Simulation summary

Ga1 Nb1 O6 Pb2 [P4/mmm, tetragonal]
functional: DFT-PBEsol
bulk modulus: 179 GPa

KNa2TlBrCl3 [Pm], -1.5% biaxial strain in the (001) plane
functional: SevenNet-0 (machine-learned potential)
strain energy: 1.143 meV/atom
mean in-plane normal stress in the tension-positive convention: -0.425 GPa

Ti2 W1 [P-3m1, trigonal]
functional: OFR2
atomic volume: 16.1 A^3/atom

Al6 As5 Sb1 [P-4m2, tetragonal]
functional: DFT-PBEsol
remark: doubtful
static dielectric constant κ: 12.0

Ge1 Ni1 Zn1 [P4/nmm, tetragonal]
functional: DFT-PBEsol
remark: without LO-TO splitting
maximum zone-center phonon frequency (no LO-TO splitting): 241 cm⁻¹

Al5 Cu1 Y3 [P-62m, hexagonal]
functional: SCAN+rVV10
enthalpy of formation: -0.57 eV/atom

Pt1 S6 Sn1 Ti1 [P3m1, trigonal], strained +1.8% in shear between [1-100] and [11-20]
functional: optB88-vdW
σ_shear: 0.951 GPa

Co1 In2 Sn1 [P63/mmc, hexagonal]
functional: DFT (r2SCAN)
remark: doubtful
lowest optical phonon frequency at Γ (imaginary shown as negative): 46.48 cm⁻¹